DFT results

Q: What does PET-MAD-S 1.6 (machine-learned potential) give for the Ba-Ag-In-Sn compound BaAgInSn2 in Imm2, #44 (remark: without LO-TO splitting)?
A: The highest zone-center phonon frequency is 157 cm-1.

Q: What does HSE06 give for B3 BeTe (remark: doubtful: it includes the strain energy of another functional's geometry)?
A: The formation energy is -0.49 eV/atom.

Task: estimate the mBEEF result for cesium gallium cadmium bromide (CsGaCdBr6) in P312, #149 (remark: doubtful).
Answer: hole mass (harmonic mean over directions) 2.920 m_e

Task: estimate the HSE06 result for GeSi5 in Imm2, #44.
Answer: calculated smallest direct gap 1.690 eV

Task: estimate the PBEsol result for Cs2PtF4Cl2 in I4/mmm, #139 (+2% uniaxial strain parallel to [001]).
Answer: calculated band gap 2.06 eV

Task: estimate the HSE06 result for the V-W compound V3W5 in Im-3m, #229.
Answer: density of states within about 0.2 eV of the Fermi level 0.525 states/eV per atom

Q: What does r²SCAN give for RuCu4 in R-3m (remark: without LO-TO splitting)?
A: The highest zone-center phonon frequency is 254 cm-1.

Task: estimate the r²SCAN result for TiSi3C4 in P3m1, #156.
Answer: volume 11.0 Å³/atom

Q: What does PET-OMat-S (machine-learned potential) give for titanium nickel silicide (TiNi2Si2) in P4/mbm, #127?
A: The volume is 12.3 Å³/atom.

Q: What does r2SCAN+D3(BJ) give for Rb3ClBr2 in Immm, #71?
A: The volume is 38.7 Å³/atom.

Q: What does PET-MAD-S 1.6 (machine-learned potential) give for barium lanthanum zinc selenide (BaLa2ZnSe5) in I4/mcm, #140?
A: The volume is 27.4 Å³/atom.

Task: estimate the r2SCAN+SOC result for lutetium rhodium germanide (Lu2Rh3Ge) in R-3m, #166.
Answer: volume 17.0 Å³/atom